When NH2NH* on Ir(111) at an EtCp precoverage of 1.2 nm⁻² (1.61 nm² cell) is calculated with rev-vdW-DF2, the shortest N–Ir bond length between adsorbate and surface is 2.11 Å, the length of the N–H bond in the adsorbed state is 1.03 Å and the N-N bond length of the adsorbed species is 1.45 Å.